Computed values

LAK on r2SCAN geometries run on am-InGaZnO₄, O atom (neighbours Ga at 1.83 Å (which has 3 O), Ga at 1.92 Å (5 O), Zn at 1.92 Å (4 O); 3.72 Å from the defect) at an O vacancy holding one H (charge 0; as H on metal; the missing O was bonded to 1 Ga and 2 Zn; nearest metals Zn at 1.9 Å, Ga at 1.9 Å, Zn at 2.2 Å, Ga at 2.8 Å and Zn at 2.9 Å) (remark: not checked against measurements; a learned potential made the glass; the structure isn't a minimum in HSE06; this form is never the stable one in HSE06) finished: ¹⁷O Fermi contact term = -38.5 MHz, smallest-magnitude principal value of the ¹⁷O hyperfine tensor = -24.0 MHz, ¹⁷O hyperfine principal value (intermediate in magnitude) = -24.3 MHz, ¹⁷O hyperfine tensor eigenvalue of greatest magnitude = -67.2 MHz